crystal & symmetry & measured & method & result \\
\hline
hetaerolite (ZnMn₂O₄) & - & formation enthalpy = -1337 kJ/mol (hetaerolite, 298.15 K) & DFT-r2SCAN & enthalpy of formation -2.00 eV atom⁻¹ \\
TiCu4Ag & F-43m & - & DFT-r2SCAN & superconducting gap variation over the Fermi surface (r2SCAN) 42 %; coherence length ξ of the defect-free superconductor calculated with the r2SCAN functional 53 nm; clean-limit London penetration depth (r2SCAN) 69 nm; r2SCAN product λ⟨ω²⟩ of EPC constant and mean square phonon frequency 235 meV²; ω_log (r2SCAN) 17.2 meV \\
RbMoSbO₆ & No. 46 & - & DFT-HSE06 & computed lowest direct bandgap 3.95 eV; computed Eg (with SOC) 3.91 eV \\
PtSO₄ & No. 15 & - & DFT-r2SCAN & enthalpy of formation -0.96 eV atom⁻¹ \\